First-principles data

At the r²SCAN+rVV10 level, Na(100) (Im-3m) on top of HfIr3(100) (Pm-3m) shows an interfacial work of separation of 1.79 J/m2, a smallest cross-interface atomic separation of 2.80 Å and a ΔΦ (Na relative to HfIr3) of -2.50 eV.
According to r²SCAN+rVV10, Cu(110) (Fm-3m) on top of SrV2O6(001) (Pnma) (remark: this method failed a lab check: work of separation) has an interfacial work of separation of 0.942 J/m2.